Calculated properties

Crystal & Case & Functional & Remark & Quadrupole coupling C_Q of ¹⁷O [MHz] \\
\hline
InGaZnO4 in the amorphous phase & O atom (bonded to 1 In, 1 Ga and 1 Zn at 1.83 to 2.25 Å), undefected host, quenched structure no. 5 & LAK on r²SCAN geometries & such values missed their lab check; a learned potential made the glass & 5.48 \\